InAl (space group P21/m) | DFT-r2SCAN | shortest Al–Al distance: 2.81 Å | shortest In–In distance: 3.03 Å
BaAg2ZrBr8 (space group P-1) | r2SCAN+rVV10 | NN Zr–Br separation: 2.61 Å | NN Ag–Br separation: 2.63 Å | NN Ba–Br separation: 3.19 Å